| formula | symmetry | system | functional | remark | result |
|---|---|---|---|---|---|
| antiperovskite Sc3InN | Pm-3m | +1% biaxial strain in the (001) plane, other dimensions held | DFT-PBE | - | density of states within about 0.2 eV of the Fermi energy 0.509 states/eV per atom; strain-induced change in total energy 2.846 meV atom⁻¹; average in-plane normal stress (+ tensile, − compressive) 2.482 GPa |
| IrOS | P3m1, trigonal | - | vdW-DF | - | density of states within about 0.2 eV of the Fermi energy 1.042 states/eV per atom; average Fermi velocity 1.873 10⁵ m/s |
| Cu2NiCo | Pmm2, orthorhombic | - | DFT (r2SCAN) | - | density of states within about 0.2 eV of the Fermi energy 0.661 states/eV per atom; average Fermi velocity 3.727 10⁵ m/s; spin polarization near the Fermi level -48.51 %; maximum site-projected spin moment 1.974 μB |
| La2MnVO6 | P4/mmm | - | rSCAN | - | density of states within about 0.2 eV of the Fermi energy 0.287 states/eV per atom; spin polarization near the Fermi level 99.92 %; maximum site-projected spin moment 3.766 μB |
| HfNbN2 | P-6m2 | - | DFT-PBE | - | density of states within about 0.2 eV of the Fermi energy 0.423 states/eV per atom; average Fermi velocity 3.467 10⁵ m/s |
| Sn2Na2O5 | P4/mmm, tetragonal | - | AM05 | doubtful | density of states within about 0.2 eV of the Fermi energy 0.064 states/eV per atom |
| Li4NiHg2Sn | R3m | +1.6% uniaxial strain along [0001], other dimensions held | DFT-PBEsol | - | density of states within about 0.2 eV of the Fermi energy 0.341 states/eV per atom; strain-induced change in total energy 1.108 meV atom⁻¹; uniaxial stress σ (positive in tension) 1.527 GPa |
| Cu4Ag | C2/m, monoclinic | -1% biaxial strain in the (100) plane | DFT (r2SCAN) | - | density of states within about 0.2 eV of the Fermi energy 0.281 states/eV per atom; strain-induced change in total energy 1.217 meV atom⁻¹; average in-plane normal stress (+ tensile, − compressive) -1.495 GPa |
| Pd3PtGe2Si2 | Pm, monoclinic | +3.38% shear strain between [100] and [010] | DFT (r2SCAN) | - | density of states within about 0.2 eV of the Fermi energy 0.238 states/eV per atom |
| Bi3Ni2 | P-3m1, trigonal | - | AM05 | - | density of states within about 0.2 eV of the Fermi energy 0.647 states/eV per atom |
| C15 YPt2 | - | - | DFT-PBEsol | - | density of states within about 0.2 eV of the Fermi energy 0.550 states/eV per atom |
| Ti2Fe4SnC | R-3m | - | DFT-PBEsol | doubtful | density of states within about 0.2 eV of the Fermi energy 0.371 states/eV per atom |